First-principles data

We ran r2SCAN+rVV10 with HSE06 band edges on the magnesium oxide (100)/zinc germanium phosphide (110) interface and found that its VBO (film relative to the substrate) is -1.10 eV and its CBO (film relative to the substrate) is 3.73 eV.
We ran r2SCAN+rVV10 with HSE06 band edges on PtCoO2(0001)/magnesium titanate (0001), coincidence cell 3 (remark: this method failed a lab check: a barrier's change between two metals on one substrate) and found that its Schottky barrier to the conduction band is 0.560 eV and its Schottky barrier to the valence band is 4.71 eV.
We ran r2SCAN+rVV10 with HSE06 band edges on Fd-3m TiW(100) [bcc (100)] on I-4 BAsO4(100) (remark: this method failed a lab check: a barrier's change between two metals on one substrate) and found that its Schottky barrier to the conduction band is 1.88 eV and its Schottky barrier to the valence band is 4.86 eV.
We ran r2SCAN+rVV10 on CaIn2P2(0001) grown on silicon(110), coincidence cell 4 and found that its W_sep is 2.13 J m⁻², its closest atomic contact across the interface is 2.57 Å and its interface dipole potential is -0.386 eV.
When HfSiS(001)/germanium selenide (001) is calculated with r2SCAN+rVV10 with HSE06 band edges (remark: this method failed a lab check: a barrier's change between two metals on one substrate), the Schottky barrier to the conduction band is 0.665 eV and the Schottky barrier to the valence band is 0.667 eV.
When the wurtzite-structured zinc oxide (10−10)/molybdenum(110) interface is calculated with r2SCAN+rVV10 (remark: this method failed a lab check: a work of adhesion's change between two substrates), the W_sep is 2.30 J m⁻², the work of adhesion (limited to the metal's work of cohesion) is 2.30 J m⁻² and the equilibrium wetting angle θ_eq is 109 degrees.
When platinum(100)/lanthanum oxybromide (001) is calculated with r2SCAN+rVV10 with HSE06 band edges (remark: this method failed a lab check: a barrier's change between two metals on one substrate), the Schottky barrier to the conduction band is 2.01 eV and the Schottky barrier to the valence band is 3.01 eV.
When the lithium iodide (100)/silver thioarsenite (11-20) interface is calculated with r2SCAN+rVV10 with HSE06 band edges, the VBO (film relative to the substrate) is -0.921 eV and the CBO (film relative to the substrate) is 2.27 eV.
When aluminum(111) grown on Ir4Si5(10-1) is calculated with r2SCAN+rVV10, the W_sep is 2.63 J m⁻², the closest atomic contact across the interface is 2.38 Å and the contact potential is -0.661 eV.
When Al(001) on SrF2(111) (fluorite structure) is calculated with r2SCAN+rVV10 (remark: this method failed a lab check: a work of adhesion's change between two substrates), the W_sep is 0.400 J m⁻², the work of adhesion (limited to the metal's work of cohesion) is 0.398 J m⁻² and the equilibrium wetting angle θ_eq is 132 degrees.
We ran r2SCAN+rVV10 on the rhombohedral perovskite-structured lanthanum aluminate (11−20)/titanium aluminide (101) interface (remark: this method failed a lab check: a work of adhesion's change between two substrates) and found that its W_sep is 1.83 J m⁻², its work of adhesion (limited to the metal's work of cohesion) is 1.83 J m⁻² and its equilibrium wetting angle θ_eq is 96.2 degrees.
When bilayer CoNiSe4 is calculated with r2SCAN+rVV10, the perpendicular interlayer spring constant per unit area (k_⊥) is 127 GPa/nm, the shear stiffness is 21.9 GPa/nm and the van der Waals gap (nucleus to nucleus) is 2.60 Å.